Within DFT-PBEsol, AlGa2Y2N5 (space group R-3m) is found to have a softest optical mode frequency at q = 0 (negative if unstable) of -135.1 cm^-1, a mean clamped-ion dielectric constant of 9.086 and a zero-frequency electronic refractive index (directional average) of 3.014. Within DFT-PBEsol, Cu3Pt4 (space group R3) is found to have a softest optical mode frequency at q = 0 (negative if unstable) of 93.35 cm^-1. BeCdO2 (space group I-42d) was studied in DFT-PBEsol, where its softest optical mode frequency at q = 0 (negative if unstable) equals 118.7 cm^-1, its mean clamped-ion dielectric constant equals 4.758, its zero-frequency electronic refractive index (directional average) equals 2.181 and its optical anisotropy Δn (n_e − n_o) equals -0.021. SrN6 (space group Fddd) was studied in DFT-r2SCAN, where its softest optical mode frequency at q = 0 (negative if unstable) equals 56.99 cm^-1. Within DFT-PBEsol, RhKF6 (space group R-3) is found to have a softest optical mode frequency at q = 0 (negative if unstable) of 45.02 cm^-1. Within DFT (LDA), Ca3BaO4 (space group P4/mmm) is found to have a softest optical mode frequency at q = 0 (negative if unstable) of -257.6 cm^-1. SnSe2O6 (space group P21/c) (-1.2% biaxial strain in the (100) plane) was studied in DFT-HSE06, where its softest optical mode frequency at q = 0 (negative if unstable) equals 32.63 cm^-1. Within DFT-r2SCAN, Ag2SnSeTe2 (space group Cmc21) is found to have a softest optical mode frequency at q = 0 (negative if unstable) of 21.81 cm^-1. Within CHGNet 0.3.0 (machine-learned potential), PtNi (space group R-3m) (+1.5% biaxial strain in the (10-10) plane) is found to have a softest optical mode frequency at q = 0 (negative if unstable) of 42.39 cm^-1. zinc monosulfide (ZnS) (space group P3m1) was studied in DFT-PBEsol, where its softest optical mode frequency at q = 0 (negative if unstable) equals 33.10 cm^-1. Within DFT-HSE06, Mo4HfSc (space group F-43m) (at 10 GPa) is found to have a softest optical mode frequency at q = 0 (negative if unstable) of 154.5 cm^-1. Within DFT-PBEsol, IrZnNaH6 (space group F-43m) is found to have a softest optical mode frequency at q = 0 (negative if unstable) of -119.7 cm^-1, a mean clamped-ion dielectric constant of 5.665, a zero-frequency electronic refractive index (directional average) of 2.380 and an optical anisotropy Δn (n_e − n_o) of 0.000. Zn2YGe (space group P4/mmm) (+1.6% biaxial strain in the (001) plane) was studied in DFT-PBEsol, where its softest optical mode frequency at q = 0 (negative if unstable) equals 58.18 cm^-1. Ag3Cu (space group Pm-3m) was studied in EAM (force field), where its softest optical mode frequency at q = 0 (negative if unstable) equals 112.7 cm^-1. Cr2HfN (space group P4/nmm) was studied in DFT-r2SCAN, where its softest optical mode frequency at q = 0 (negative if unstable) equals 69.68 cm^-1. Pt4Nb (space group I4/m) was studied in HISS, where its softest optical mode frequency at q = 0 (negative if unstable) equals 93.80 cm^-1. Within DFT-PBEsol, VGa3O7 (space group R3m) (-1% biaxial strain in the (11-20) plane) is found to have a softest optical mode frequency at q = 0 (negative if unstable) of 25.74 cm^-1, a mean clamped-ion dielectric constant of 4.203 and a zero-frequency electronic refractive index (directional average) of 2.050. Within DFT-HSE06, Zn5Ge (space group C2/m) is found to have a softest optical mode frequency at q = 0 (negative if unstable) of 69.03 cm^-1. Within PET-OMat-S (machine-learned potential), TaCs3O2S2 (space group Imm2) is found to have a softest optical mode frequency at q = 0 (negative if unstable) of 37.97 cm^-1. Within DFT-PBEsol, Bi2SiO5 (space group Cmc21) (+3.6% shear strain between [001] and [010]) is found to have a softest optical mode frequency at q = 0 (negative if unstable) of 60.86 cm^-1, a mean clamped-ion dielectric constant of 5.012 and a zero-frequency electronic refractive index (directional average) of 2.239. Within DFT-r2SCAN, Bi5In2Ga3 (space group I-4m2) (+1.6% biaxial strain in the (100) plane) is found to have a softest optical mode frequency at q = 0 (negative if unstable) of 26.74 cm^-1. Zn4HgSeTe4 (space group Cm) (+0.75% biaxial strain in the (001) plane) was studied in DFT-HSE06, where its softest optical mode frequency at q = 0 (negative if unstable) equals 30.41 cm^-1. Within MACE-MPA-0+D3(BJ) (machine-learned potential), Al2Mg2S3Te2 (space group P-3m1) (-1.6% biaxial strain in the (0001) plane) is found to have a softest optical mode frequency at q = 0 (negative if unstable) of 31.39 cm^-1. Cu4PdY (space group R3m) was studied in DFT-HSE06, where its softest optical mode frequency at q = 0 (negative if unstable) equals 77.42 cm^-1.